Calculations on an H atom (neighbours Ga at 1.66 Å (which has 3 O), Ga at 1.83 Å (3 O); nearest O at 2.61 and 2.65 Å) at an O vacancy holding one H (charge 0; as H on metal; the missing O was bonded to 3 Ga; nearest metals Ga at 1.6 Å, Ga at 2.0 Å, Ga at 2.1 Å, Zn at 3.2 Å and Zn at 3.3 Å) in amorphous oxide of Ga and Zn in the atomic ratio 1:1 with r2SCAN meta-GGA (remark: not checked against measurements; a learned potential made the glass; it may ionize in a larger cell; this form is never the stable one in HSE06) yield an isotropic ¹H HFCC of 121 MHz, an A_min(¹H) (hyperfine principal value of smallest magnitude) of 108 MHz, a ¹H HFCC (intermediate-magnitude principal component) of 110 MHz and a largest-magnitude principal value of the ¹H hyperfine tensor of 145 MHz.
With HSE06 on r2SCAN geometries, we obtain for an H atom (neighbours Ga at 1.69 Å (which has 3 O), Zn at 1.76 Å (3 O); nearest O at 2.62 and 2.73 Å) at an O vacancy holding one H (charge 0; as H on metal; the missing O was bonded to 1 In, 1 Ga and 2 Zn; nearest metals Ga at 1.9 Å, Zn at 2.0 Å, Zn at 2.3 Å, In at 2.8 Å and Ga at 3.6 Å) in amorphous InGaZnO_x (In/Ga/Zn molar ratio 1/3/6) (remark: not checked against measurements; a learned potential made the glass; it may ionize in a larger cell; this form is never the stable one in HSE06) an isotropic ¹H HFCC of 9.9 MHz, an A_min(¹H) (hyperfine principal value of smallest magnitude) of 7.2 MHz, a ¹H HFCC (intermediate-magnitude principal component) of 7.4 MHz and a largest-magnitude principal value of the ¹H hyperfine tensor of 15.0 MHz.